Task: estimate the HSE06-D3(BJ)//r²SCAN+rVV10 result for the reaction Al-O-H* + LaCp3 → Al-O-La(C5H5)2* + CpH (next cycle's ligand exchange; following O-H* + AlMe3 → O-AlMe2* + CH4 and then O-AlMe2* + H2O → O-AlMe(OH)* + CH4 and then O-AlMe(OH)* + H2O → O-Al(OH)2* + CH4; the grafted Al is bonded to one O and one OH of the surface) on α-cristobalite SiO2(101) with a single-silanol surface concentration of 4.9 × 10¹⁴ cm⁻² (cell area 1.63 nm²) (remark: the reference surface relaxed to a lower form; the starting fragment isn't quite the equation's).
Answer: lowest unoccupied energy level of the product slab with respect to vacuum, without any gaseous by-product -1.67 eV